Computed values

Calculations on orthorhombic SrGd2O4(001) with a cubic LaBi(100) overlayer with r²SCAN+rVV10 with HSE06 band edges (remark: this method failed a lab check: a barrier's change between two metals on one substrate; 4f levels left out) yield an n-type SBH of 1.77 eV and a p-type SBH of 3.32 eV.

With HSE06+SOC, we obtain for the Al0.625Ga0.375As0.3125Sb0.6875/GaSb interface, coherently strained to (001)-oriented In0.875Ga0.125As a barrier height for electrons going from Al0.625Ga0.375As0.3125Sb0.6875 to GaSb of -0.258 eV, a barrier height for holes going from Al0.625Ga0.375As0.3125Sb0.6875 to GaSb of -0.455 eV, a computed bandgap of Al0.625Ga0.375As0.3125Sb0.6875 of 1.37 eV and a computed bandgap of GaSb of 0.656 eV.

Calculations on a film of tetragonal Ti2N(111) on cubic CdS(110) with r²SCAN+rVV10 yield a shortest film–substrate distance of 2.36 angstrom and an interface dipole (ID) of -0.114 eV.

With r²SCAN+rVV10 with HSE06 band edges, we obtain for the trigonal Pr2O2Se(0001)/cubic InP(111)B interface (remark: 4f levels left out) a barrier height for holes going from Pr2O2Se to InP of 0.0691 eV and a barrier height for electrons going from InP to Pr2O2Se of 1.69 eV.

With r²SCAN+rVV10, we obtain for a film of hexagonal MoSe2(0001) on trigonal SnSe2(0001) an ideal work of separation (W_sep) of 0.272 J/m2, a shortest film–substrate distance of 3.57 angstrom and an interface dipole (ID) of -0.202 eV.

Calculations on the Zn(0001)/1L HfSe2 junction with r²SCAN+rVV10 with HSE06 band edges (remark: this method failed a lab check: a barrier's change between two contacts, against spectra) yield an n-type SBH of 0.207 eV and a p-type SBH of 0.929 eV.

Calculations on the BYO3/4H-SiC heterojunction with r²SCAN with hybrid band edges (remark: a learned potential made the glass) yield a valence band discontinuity (barrier for holes) of 2.61 eV.

Calculations on Rh(111) on top of β-NaFeO2-structured LiGaO2(010) with r²SCAN+rVV10 yield an interfacial spacing d of 1.86 angstrom.

With r²SCAN+rVV10, we obtain for a film of cubic NiAl(110) on HfO2(110) [Pca21] (remark: this method failed a lab check: work of separation) an ideal work of separation (W_sep) of 1.91 J/m2.

With r²SCAN+rVV10, we obtain for a film of rhombohedral Sr3V2O8(01-12) on cubic Mg2Si(110) an ideal work of separation (W_sep) of 0.889 J/m2, a shortest film–substrate distance of 2.00 angstrom and an interface dipole (ID) of -1.60 eV.

With r²SCAN+rVV10 with HSE06 band edges, we obtain for cubic ZnAl2O4(100) with a cubic V(100) overlayer, fit 2 (remark: this method failed a lab check: a barrier's change between two metals on one substrate) an n-type SBH of 1.02 eV and a p-type SBH of 5.02 eV.

With r²SCAN+rVV10 with HSE06 band edges, we obtain for orthorhombic Ca2Ga2O5(010) with an orthorhombic IrSi(011) overlayer (remark: this method failed a lab check: a barrier's change between two metals on one substrate) an n-type SBH of 0.671 eV and a p-type SBH of 3.33 eV.